vacuum-separated Hf0.5Zr0.5O2 (-111) slab containing 5 cation layers and constructed from the monoclinic structure (space group P21/c), Hf and Zr ordered on alternate planes, 4 peroxide-forming O added to each side of the 44 Å² slab cell by r²SCAN on r²SCAN+rVV10 geometries (remark: not checked against measurements) => E_surf (mean of both faces, relative to the crystal and free O2 at 0 K) 2.19 J m-2, E_rel w.r.t. monoclinic P21/c bulk and O2(g) at 0 K 600.2 meV per cation, adsorption energy per O atom as peroxide, relative to the bare film and O2 (negative if favorable) 0.680 eV, absolute electrostatic potential energy difference between the vacuum regions on either side of the slab 0.05 eV
free-standing (111) slab of polar orthorhombic (Pca21) ZrO2 with 5 cation layers, slab at -1.5% equibiaxial strain, polar axis along [001], coverage of 1 OH⁻ (positive face) and 1 H⁺ (negative face) per 44 Å² by one-shot HSE06 on r²SCAN+rVV10 orbitals and geometries (remark: not checked against measurements) => E_surf (mean of both faces, relative to the equally strained crystal and free H2O at 0 K) 0.82 J m-2, energy relative to the bulk monoclinic (P21/c) phase without strain and free H2O at 0 K 305.7 meV per cation, parent-crystal energy at the film's strain, referenced to the bulk monoclinic P21/c phase at zero strain 78.4 meV per cation, ΔE_rxn per pair of charges added to the faces (clean-slab reference, H2O consumed, exothermic if negative) -2.037 eV
unsupported 2-cation-layer HfO2 (001) slab cleaved from the tetragonal P42/nmc phase, hkl relative to a 3.6 Å × 3.6 Å × 5.2 Å cell, unpassivated, symmetry enforced by HSE06 on r²SCAN+rVV10 geometries (remark: not checked against measurements; keeps its phase only while its symmetry is held) => E_surf (mean of both faces) 1.22 J m-2, E_rel (reference: bulk monoclinic P21/c) 1121.4 meV per cation, absolute electrostatic potential energy difference between the vacuum regions on either side of the slab 0.00 eV